Simulation summary

Q: What does SevenNet-l3i5+D3(BJ) (machine-learned potential) give for ScNbO4 (scandium niobate) [I4_1/amd]?
A: The lowest zone-center optical phonon frequency (negative if imaginary) is -75.98 cm-1.

Task: estimate the optB86b-vdW result for Al2BIn2P5 [I-4m2] (remark: doubtful: it includes the strain energy of another functional's geometry).
Answer: formation energy from the elements -0.2 eV atom⁻¹